With DFT-LDA, we obtain for hexagonal GaMnNi$_6$ in No. 187 a magnetic moment per atom of 0.58 Bohr magnetons per atom.
Calculations on monoclinic S$_3$SeSnZr in No. 8 with r²SCAN-L yield a computed energy band gap of 0.37 eV.
With GGA-PBEsol, we obtain for the (110) surface of RuNiCuAl2 in I4mm (6.3 Å film) a work function Φ of 4.80 eV.
Calculations on Ga on the Al site in cubic AlTi$_7$ in No. 225 (1 out of 4) with r²SCAN+D3(BJ)-ATM yield an electronic density of states near the Fermi level (within about 0.4 eV) of 1.357 states/eV per atom.
Calculations on the (100) surface of Zr2PdGe2 in P4/mbm (13.2 Å film) with GGA-PBEsol yield an electronic density of states near the Fermi level (within about 0.2 eV) of 0.652 states/eV per atom.
With r²SCAN+D3(BJ)-ATM, we obtain for Cl on the C site in cubic AgBC$_4$N$_4$ (silver tetracyanoborate) in No. 215 (1 out of 12) a substitutional energy of 2.65 eV.
Calculations on hexagonal CrHf$_6$PbSn in No. 174 with DFT-LDA (remark: doubtful: it includes the strain energy of another functional's geometry) yield an E$_{mix}$ (ref. Hf$_6$CrSn$_2$ and Hf$_6$CrPb$_2$, both P$\bar{6}$2m) of -0.243 meV atom⁻¹.
Calculations on rhombohedral Co$_2$Ni$_2$Ru$_3$ in No. 166 with GGA-PBEsol yield a magnetic moment per atom of 0.33 Bohr magnetons per atom.
Calculations on orthorhombic AlMoNbV in No. 40 with BEEF-vdW yield an average volume per atom of 15.7 Å³ per atom.
Calculations on Ge4S2SeTe in R3m with GGA-PBEsol yield a computed smallest valence-to-conduction band gap at the same k-point of 0.339 eV.
With PET-OMat-S (machine-learned potential), we obtain for rhombohedral Al$_3$Cu$_4$InLa$_3$ in No. 160 a polycrystalline transverse sound velocity of 2.133 km/s and a θ$_D$^el of 256.7 K.
Calculations on In on the Ge site (6-fold site) in post-titanite CaGe$_2$O$_5$ (1 out of 8) with r²SCAN yield a cell parameter a of 7.388 Å, a cell length b of 8.364 Å, a c-axis lattice parameter of 5.836 Å, an average of the 6 shortest interatomic distances from the doping site of 2.106 Å and a volume change per atom of 3.881 %.
With PET-OMat-S (machine-learned potential), we obtain for Sr2AsCl in R-3m an isotropic shear modulus μ (Hill approximation) of 17.25 GPa, a polycrystalline Young's modulus (Hill) of 42.64 GPa, a C$_{11}$ of 58.71 GPa, a C$_{12}$ of 18.63 GPa, a C$_{13}$ of 13.07 GPa and a C$_{33}$ of 40.47 GPa.
Calculations on a (100)-oriented slab of Co$_4$Ge$_6$Ti (ca. 9 Å thick, in the ordered crystal's own setting, outermost Co sites occupied by Ir) with GGA-PBEsol yield a mean NN distance of 2.341 Å, a thickness between the outermost atoms of 8.535 Å and a separation between a replacement atom and the closest atom in the rest of the thin film of 2.347 Å.
With mBEEF, we obtain for monoclinic Mn$_3$Rb$_2$S$_4$ in No. 12 (remark: not the ground state) a computed widest band gap in the vicinity of the Fermi level of 1.259 eV and a computed E$_{gap}$ (HOMO-LUMO) of 1.259 eV.
Calculations on In2Al3P2As3 in C2 with GGA-PBEsol yield a lowest q = 0 optical phonon frequency ν$_{opt}$ (minus sign if imaginary) of 72.05 cm^-1.
Calculations on the (10-10) surface of Mg3Y3RhPd2 in P-62m (6.3 Å film) with GGA-PBEsol yield a surface energy γ of 1.24 J/m².
Calculations on a tetragonal ordered HgS$_{0.4}$Te$_{0.6}$(100) slab in No. 119 (8.9 Å thick film) with rMS-RPBEl (remark: doubtful: the cells may differ in a second way, such as a distortion that only some of them made, so their differences needn't come from the stated change) yield a valence band maximum below the vacuum level of 4.93 eV.
With GGA-PBEsol, we obtain for a trigonal Co$_2$Fe$_7$(10$\bar{1}$0) slab in No. 164 (6.9 Å thick film) (remark: doubtful) an electronic density of states near the Fermi level (within about 0.2 eV) of 0.806 states/eV per atom and a spin polarisation in the vicinity of the Fermi level of -31.87 %.
Calculations on Au on the Cu site (site 1 of 2) in hexagonal Cu$_6$GaZn in No. 187 (1 out of 18) with AM05 yield an electronic density of states near the Fermi level (within about 0.4 eV) of 0.285 states/eV per atom.
Calculations on Cd on the Zn site (8-fold site) in orthorhombic Ca$_2$Ga$_4$SnZn$_3$ in No. 21 (1 out of 9) with r²SCAN+SOC yield an electronic density of states near the Fermi level (within about 0.4 eV) of 0.232 states/eV per atom.
With TASK, we obtain for Sc substituting for In (4-fold site) in InTe in I4/mcm (1 in 16) a computed E$_{gap}$ (HOMO-LUMO) of 0.000 eV.
With r²SCAN, we obtain for Mn on the Cu site in orthorhombic Ag$_2$CoCu in No. 25 (25% Mn-doped) a cell parameter a of 2.733 Å, a cell length b of 4.488 Å, a c-axis lattice parameter of 4.840 Å, an average of the 12 shortest interatomic distances from the doping site of 2.767 Å and a volume change per atom of 1.945 %.
With r²SCAN, we obtain for Ge on the As site in tetragonal AsSr$_2$ in No. 139 (1 out of 10) (remark: doubtful: the cells may be in different spin or electronic states, so their differences needn't come from the stated change) a substitutional energy of 1.20 eV.
Calculations on Li on the Ag site (13-fold site) in hexagonal Ag$_7$Pd$_2$ in No. 189 (1 out of 21) with GGA-PBEsol yield a substitutional energy of -0.58 eV.
With HSE, we obtain for the (001) surface of Sc2GeTe4 in P-1 (19.2 Å film) a computed energy band gap of 0.73 eV.
With r²SCAN+SOC, we obtain for tetragonal AgRh$_2$Zn$_3$ in No. 123 an E$_f$ of -0.35 eV atom⁻¹.
With r²SCAN+rVV10, we obtain for an orthorhombic CoGeTe(001) slab in No. 61 (11.0 Å thick film) a surface energy γ of 1.00 J/m².
With Stillinger-Weber (force field), we obtain for monoclinic ordered Hg$_{0.75}$Cd$_{0.25}$Se$_{0.375}$S$_{0.125}$Te$_{0.5}$ in No. 6 an average volume per atom of 30.3 Å³ per atom.
Calculations on a tetragonal PdTaZn$_2$(110) slab in No. 123 (8.1 Å thick film) with HSE12 yield a computed energy band gap of 0.00 eV.
Calculations on Ti on the Ta site (site 3 of 3) in rhombohedral C$_3$HfTa$_3$ in No. 160 (1 out of 12) with r²SCAN+SOC (remark: doubtful: it includes the strain energy of another functional's geometry) yield a substitutional energy of -0.10 eV.
Calculations on B substituting for P (site 1 of 3) in Ta5NbAs3P3 in P3m1 (1 in 9) with HSE yield a substitutional energy of 2.74 eV.